DFT results

crystal; symmetry; system; functional; remark; result
CaRuO3; Pnma; (001) surface, 10.6 Å film; r2SCAN meta-GGA; -; "DOS within ~0.2 eV of EF 0.213 states/eV per atom; DOS spin polarization near EF -99.66 %"
Pb₂As₃O₆Br; P2₁/m; Sn at the As position (site 1 of 3), 1/12 substitution; HSE06 hybrid DFT; -; "calculated maximum bandgap in the neighbourhood of the Fermi energy 2.157 eV; calculated HOMO-LUMO energy gap ΔEHL 1.465 eV; cell spin magnetic moment 1 μB"
Y₃PTe₂; -; (101̄0) surface slab, ~11 Å thick, indexed on the ordered crystal's axes; HISS; -; DOS within ~0.2 eV of EF 0.444 states/eV per atom
potassium lanthanum rhenium nitride K₂LaReN₄; I4̄; (100) surface plane, thickness t = 6.1 Å; r2SCAN meta-GGA; -; calculated minimum direct band gap 2.394 eV
HfV8W3; P3m1; -; DFT-LDA; -; DOS within ~0.4 eV of EF 0.775 states/eV per atom
silver telluride Ag₃Te; Pm3̄m; Pb at the Ag position, 1/24 substitution; r2SCAN meta-GGA; -; "lattice parameter along the a axis 4.370 Å; mean distance between the dopant and its 12 nearest neighbours 3.269 Å; relative change in mean atomic volume 3.797 %"
Hg3ZnTe4; I-42m; -; r2SCAN meta-GGA; -; cell volume per atom 33.6 Å³/atom
Rh-Co-Al compound RhCo₂Al₃; P4/mmm; -; HSE06 hybrid DFT; doubtful: it includes the strain energy of another functional's geometry; heat of formation -0.78 eV/atom
Pd₅YMgAsP; P4mm; -; mBEEF; -; DOS within ~0.4 eV of EF 0.274 states/eV per atom
KSn2I5; Fmmm; Pb substituting for Sn, 1 in 8; HSE06 hybrid DFT; -; substitution energy -0.62 eV
CdMn₃Mg₄S₄Te₄; Cm; -; r2SCAN meta-GGA; -; "hole eff. mass (directional harmonic avg.) 0.480 m_e; highest spin moment of any atom 4.434 μB; alloy formation enthalpy from the Pmc21 parent compounds MgCdSTe and MgMnSTe -1.12 meV per atom"
perovskite TiYO₃; -; -; PBEsol+DMFT; -; "maximum PM-phase persistent d-shell moment 0.874 μB; largest instantaneous d-shell moment m_inst 1.333 μB"
molybdenum iridium oxide MoIrO₆; P4/mnc; -; MS-PBEl; -; DOS within ~0.4 eV of EF 0.423 states/eV per atom
W-Ni compound W₄Ni₃; Cm; -; DFT (PBEsol); -; DOS within ~0.2 eV of EF 0.896 states/eV per atom
magnesium rhodium silicide MgRh₆Si₄; P6̄m2; Sb at the Si position (9-fold site), 1/12 substitution; DFT (PBEsol); -; substitution energy 1.82 eV
La2Rh3Ge; R-3m; neutral La vacancy, 24-atom cell, from the pure elements; DFT (PBEsol); -; ΔEf 1.90 eV